First-principles data

formula, space group, system, theory, result, lab value
Cu3PSe4, Pmn21, -, r2SCAN meta-GGA, bulk modulus 72 GPa, -
NaB6, Pm-3m, "(111) surface, slab: large", RPBE, adsorption energy of N by RPBE -1.04 eV, -
orthorhombic W2Te3Se, "Pmn21, orthorhombic", (001) slab, r2SCAN+rVV10, surface energy 0.17 J/m2, -
monoclinic Mn3(AsO4)2, "P21/c, monoclinic", -, HSE06 hybrid DFT, theoretical least direct gap 3.52 eV; density 4.29 g/cm³; energy above competing phases -19 meV/atom, -
Pd4Ag3Hg, C2/m, -, r2SCAN meta-GGA, formation energy -0.11 eV/atom, -
cubic Y3BiO6, "Ia-3, cubic", -, HSE06 hybrid DFT, volume 15.4 Å³/atom, -
Tl2(CN2)3, R-3c, (11-20) surface, r2SCAN meta-GGA, surface energy 0.37 J/m2, -
tetragonal NdCoSiF, "P4/nmm, tetragonal", -, r2SCAN meta-GGA, density 6.62 g/cm³; energy above competing phases 44 meV/atom; states at Fermi level 0.51 per eV per atom, -
monoclinic ScTi3Sn7SbO16, "P2/m, monoclinic", -, r2SCAN meta-GGA, shear modulus 20 GPa; Young's modulus 54 GPa, -
hexagonal Ge3As2Te6, "P63mc, hexagonal", -, rev-vdW-DF2, formation energy -0.05 eV/atom, -
triclinic Mg13Cd7Zn14SnSe35, "P1, triclinic", -, HSEsol, volume 25.0 Å³/atom, -
cubic Ho4PtTl, "F-43m, cubic", -, r2SCAN meta-GGA, density 11.14 g/cm³; energy above competing phases -3 meV/atom; states at Fermi level 0.82 per eV per atom, -
NbSe2, P63/mmc, -, vdW-DF-cx, density 6.63 g/cm³; energy above competing phases -30 meV/atom; states at Fermi level 0.90 per eV per atom, "density = 6.3 g/cm³ (hexagonal, 298 K)"
orthorhombic Ti5Ga2, "Imma, orthorhombic", (100) slab, DFT (PBEsol), work function 4.33 eV, -
CuPt-ordered GaAlAs2, "R3m, rhombohedral", -, r2SCANh, magnetic moment 0.00 μB/atom, -
beta-ZnB4O7, -, (110) slab, r2SCAN meta-GGA, ionization potential 7.38 eV, -
monoclinic BaW4B4, "C2/m, monoclinic", -, r2SCAN meta-GGA, volume 16.9 Å³/atom, -
tetragonal LiBaPdAlS4, "I-4, tetragonal", elements: metals, HSE06 hybrid DFT, energy of the cheapest swap of two unlike atoms 0.39 eV, -
monoclinic CeZr2N4, "C2/m, monoclinic", -, r2SCAN meta-GGA, magnetic moment 0.00 μB/atom, -
CaHfO3, Im-3, -, r2SCAN meta-GGA, density 6.83 g/cm³; energy above competing phases 47 meV/atom; cohesive energy 7.00 eV/atom, -
Li5IrPd4In6, F-43m, (110) surface, r2SCAN meta-GGA, adsorption energy of whole CH4 in r2SCAN -0.22 eV, -
hexagonal Cu4Se3, "P63/m, hexagonal", -, r2SCAN meta-GGA, bulk modulus 43 GPa, -
orthorhombic MgAl2SiP4, "Pmn21, orthorhombic", -, r2SCAN+rVV10, volume 20.6 Å³/atom, -
monoclinic Co4NiPt, "C2, monoclinic", -, r2SCAN meta-GGA, density 11.71 g/cm³; states at Fermi level 0.818 per eV per atom, -
monoclinic Ta4NbRe5, "Pm, monoclinic", (10-1) slab, r2SCAN meta-GGA, surface energy 3.19 J/m2, -
triclinic MnAl30SiO48, "P1, triclinic", -, r2SCAN meta-GGA, volume 8.4 Å³/atom, -
monoclinic B3AsP2, "Cc, monoclinic", -, r2SCAN meta-GGA, density 3.81 g/cm³; energy above competing phases 16 meV/atom; cohesive energy 5.04 eV/atom, -
orthorhombic CsKCu2TeS, "Pmmn, orthorhombic", -, HSE06 hybrid DFT, theoretical band gap 2.47 eV, -
rhombohedral TlSc2InTe4, "R-3m, rhombohedral", -, HSE06 hybrid DFT, theoretical band gap 0.00 eV, -
TaNb, Cmmm, (310) surface, r2SCAN meta-GGA, surface energy 2.64 J/m2, -
orthorhombic Ta3V2BeSi3, "Pnma, orthorhombic", -, r2SCAN meta-GGA, density 9.76 g/cm³; energy above competing phases 73 meV/atom; cohesive energy 6.22 eV/atom; states at Fermi level 0.45 per eV per atom, -
RbReO4, Pnma, -, r2SCAN+rVV10, shear modulus 11 GPa; Young's modulus 29 GPa, -